DFT results

ordered In₀.₈Al₀.₂As (I4̄, No. 82) / DFT-HSE06 / electron effective mass m*: 0.05 m₀
Ni6AlAs (P4/mmm) / DFT-PBEsol / theoretical energy gap: 0.00 eV
Zn₂CdTeO₆ (R3, No. 146) / PBEsol+D3 / electron effective mass m*: 0.22 m₀
CsZn4P3 (P4/mmm) / TPSS (remark: doubtful: it includes the strain energy of another functional's geometry) / ΔHf: -0.30 eV atom⁻¹